When a vacancy of Al in theta-Al2O3 [C2/m] (charge -2, spin 1/2, on the Al site with 4 O at a mean 1.77 Å, about Cs symmetry, nucleus: Al with 6 O at 1.84 to 1.96 Å, part of the defect, 3.55 Å from the atom with the most spin) is calculated with hybrid DFT (HSE06) (remark: the isotropic part lacks core polarization), the a_iso(²⁷Al) is -0.36 MHz and the b(²⁷Al) = (A∥ − A_iso)/2 is 0.44 MHz.
When a P_Al center in wurtzite aluminum nitride (charge +1, spin 1/2, about Cs symmetry, nucleus: Al with 4 N at 1.87 to 1.95 Å, 3.13 Å from the atom with the most spin, mean of 2 alike) is calculated with DD-PBE0 on HSE06 geometries (remark: this charge is never the stable one; the isotropic part lacks core polarization), the a_iso(²⁷Al) is 14.0 MHz and the b(²⁷Al) = (A∥ − A_iso)/2 is 1.32 MHz.